Simulation summary

Calculations on the reaction phenol → OPh* + H* (by O-H scission, opening one of the surface's Si-O bonds) on amorphous SiO₂ surface with an OH density of 4.1 nm⁻² (1.45 nm² cell, gas at 10 Pa) with transition-state theory on rev-vdW-DF2//r2SCAN+rVV10 (remark: this method missed its lab check on sticking probabilities; a lower path may exist; one patch of a glass that a learned potential made; the adsorbed and transition states count from slightly different forms of the surface; the product can fall back, so it assumes a further step that takes 1 s; the slab has a lower form; with estimated vibrations) yield a log10(r_net / s⁻¹) per site at 150 °C, competing reactions neglected of -6.3, a log10(r_net / s⁻¹) per site at 250 °C, competing reactions neglected of -6.8, a log10(r_net / s⁻¹) per site at 350 °C, competing reactions neglected of -7.9 and a log10(r_net / s⁻¹) per site at 450 °C, competing reactions neglected of -8.7.